Calculations on a Ga atom (bonded to 4 O; 3.26 Å from the defect) at interstitial H (charge -1; as H on metal; nearest metals Ga at 1.6 Å, Zn at 1.8 Å, Ga at 2.9 Å, Ga at 3.2 Å and Zn at 3.2 Å) in amorphous Ga-Zn-O with Ga:Zn = 2:1 with LAK on r2SCAN geometries (remark: such values missed their lab check; a learned potential made the glass; usually not the lowest form at this charge) yield a quadrupole coupling C_Q of ⁷¹Ga of 9.7 MHz.
With LAK on r2SCAN geometries, we obtain for an O atom (bonded to 2 In and 2 Zn; 3.62 Å from the defect) at an O vacancy holding one H (charge -1; as H on metal; the missing O was bonded to 1 In and 3 Zn; nearest metals Zn at 1.8 Å, Zn at 2.0 Å, Zn at 2.2 Å, In at 2.7 Å and Zn at 3.0 Å) in amorphous In-Zn-O with In:Zn = 1:5 (remark: such values missed their lab check; a learned potential made the glass; it may ionize in a larger cell; metals trap two of the electrons, and in HSE06 such forms are almost never as stable as charge +1; includes a lasting rearrangement of the glass; the sign means little, as η is near 1) a quadrupole coupling C_Q of ¹⁷O of 1.55 MHz.
Calculations on a surface Rh atom (bonded to 9 Rh, and to Cl and Ga of the adsorbate; 0.1 Å above the adsorbate-free surface's top heavy atom) beside reacted GaCl3 (split into ClGa (on Rh) and 2 × Cl (on Rh)) on bare Rh(111) (coverage 1.01 per nm²) with r2SCAN+rVV10 (remark: other products may be lower) yield a shortest bond length Rh-Rh of 2.68 Å, a longest bond length Rh-Rh of 2.75 Å, a bond length Rh-Cl (to the adsorbate) of 2.42 Å and a bond length Rh-Ga (to the adsorbate) of 2.58 Å.
Calculations on MoF6 adsorbed on bare GaAs(110) (coverage 0.74 per nm², intact) with HSE06-D3//r2SCAN+rVV10 (remark: the same calculation in r2SCAN+rVV10 missed its lab check) yield an adsorption energy (negative if bound) of -0.85 eV.
With optB88-vdW//rev-vdW-DF2, we obtain for (CH3)2NNH2 on acac-precovered Ru(0001) (2.5 acac/nm²) (1.59 nm² cell, acac: acetylacetonate) (remark: the same calculation in rev-vdW-DF2 missed its lab check on clean surfaces; the clean surface's cell may differ in width) a change in adsorption energy from the clean surface (positive if weaker) of 0.48 eV.
With DFT-r2SCAN, we obtain for cubic zinc-blende GaN with 25% of the cations substituted by Ca and 25% by Sn (σ = 0, single SQS configuration, Ga24Ca12Sn12N48) (remark: not checked against measurements) a lattice constant a of 4.799 Å.
With r2SCAN with semicore states, we obtain for an O atom (bonded to 1 Ga and 2 Zn at 1.80 to 1.91 Å) in amorphous Ga-Zn-O with Ga:Zn = 1:5 (defect-free, melt-quenched sample 3) (remark: such values missed their lab check; a learned potential made the glass; the sign means little, as η is near 1) a quadrupole coupling C_Q of ¹⁷O of -4.44 MHz.
Calculations on the band of the O-H stretch of hydrogen-bonded OH bonded to Mo (one mode per cell) at the reacting site after the step O-MoO2Cl* + H2O → O-MoO2(OH)* + HCl (earlier: MoO2Cl2 binds at O-H and loses Cl as HCl) on InGaZnO4 (amorphous, surface OH: 6.9 nm⁻²) (1.2 nm² per periodic cell) with rev-vdW-DF2 (remark: such values missed their lab check in r2SCAN+rVV10; one small patch, and a learned potential made the glass; the product may have lower forms) yield a harmonic wavenumber of 1870 cm-1.